Calculated properties

Compound, Functional, E − E(Cmc21) [meV/atom]
α-stannous oxide, rev-vdW-DF2, -118.6